Crystal & Space group & Functional & Formation enthalpy [eV atom⁻¹] & experimental value \\
\hline
hexagonal Sc$_{5}$Te$_{3}$ & P6$_{3}$/mcm, #193 & r2SCAN+rVV10 & -0.95 & - \\
tetragonal Bi$_{2}$CdGe & I$\bar{4}$2d, #122 & r2SCAN+rVV10 & 0.17 & - \\
tetragonal GeIn$_{2}$N$_{4}$Zn & I$\bar{4}$2m, #121 & HSE06 & -0.05 & - \\
rhombohedral O$_{64}$PaSr$_{24}$V$_{15}$ & R3m, #160 & r2SCAN & -3.12 & - \\
FeSi-type cobalt monogermanide & - & r2SCAN & -0.02 & - \\
tetragonal AlGa$_{7}$Mg$_{4}$N$_{16}$Sn$_{4}$ & I$\bar{4}$, #82 & r2SCANh & -0.60 & - \\
monoclinic Al$_{35}$MoN$_{36}$ & Cm, #8 & HSEsol & -1.52 & - \\
orthorhombic Bi$_{2}$Fe$_{4}$O$_{9}$ & Pbam, #55 & r2SCAN+rVV10 & -1.59 & - \\
Nd3FeO6 & Cmc2_1, orthorhombic & r2SCAN & -3.18 & - \\
orthorhombic Bi$_{3}$FeO$_{6}$ & Cmc2$_{1}$, #36 & r2SCAN & -1.32 & - \\
tetragonal platinum(II) sulfide & P4$_{2}$/m, #84 & r2SCAN & -0.51 & PtS (P42/mmc): formation enthalpy -81.671 kJ/mol, or -0.42323 eV/atom (298 K) \\
Ag16Al15AsTe8Se24 & P1 & r2SCAN & -0.61 & - \\